Computed values

With HSE06, we obtain for Ag₂F₃₀Hg₄Ni₃ (P1̄) a calculated Eg of 3.06 eV.

Calculations on a (100)-oriented surface of Ca₂F₄LiLu₂NaO₈Si₂ (P2₁) with r2SCAN yield a VBM depth below vacuum of 6.30 eV.

Calculations on FeK₂O₉Si₃ (P1̄) with r2SCAN+U yield a formation enthalpy of -2.57 eV atom⁻¹.

With r2SCAN, we obtain for N₃Ti₄ (C2/m) a formation enthalpy of -1.77 eV atom⁻¹.

Calculations on a (210)-oriented surface of B₂LaLuO₆ (P2₁/m) with r2SCAN yield a VBM depth below vacuum of 6.20 eV.

Calculations on I₃OPa (C2/m) with r2SCAN+rVV10 yield an average volume per atom of 36.6 A^3/atom.

Calculations on Al₃O₈V₃ (R3m) with r2SCAN yield a ρ_calc of 4.41 g cm⁻³, an energy relative to competing phases of 20 meV per atom and a crystal binding energy relative to isolated atoms of 6.30 eV atom⁻¹.

Calculations on erbium rhodium boride (Ccce) with r2SCAN (remark: 4f moments left out) yield a magnetic moment of 0.00 Bohr magnetons per atom. Experimentally, ErRh4B4 (P42/nmc) has a saturation moment per atom of 0.944 μB (single crystal, saturation magnetization).